Calculations on Al₂In₂PAsSb₂ (space group Fmm2, No. 42) with r2SCAN yield a volume of 28.0 Å³/atom.
Calculations on ordered In₀.₇₅Ga₀.₂₅N (space group Cm, No. 8) with r2SCAN yield a shear modulus (Hill average) of 65.15 GPa, a Young's modulus (Hill average) of 170.6 GPa, a highest zone-centre vibration of the computed cell of 616.7 cm⁻¹, an energy of mixing from InN and GaN in the P63mc structure of 47.18 meV/atom, a Poisson's ratio (Hill average) of 0.309 and a Vickers hardness (empirical estimate) of 9.837 GPa.
Calculations on CsSnSb (space group P3m1, No. 156) with r2SCAN yield a volume of 41.8 Å³/atom.
Calculations on Cu3Au-type NbIr₃ (+1.5% (001) biaxial strain) with PBEsol yield a lowest optical phonon at the zone centre (negative if imaginary) of 127.4 cm⁻¹.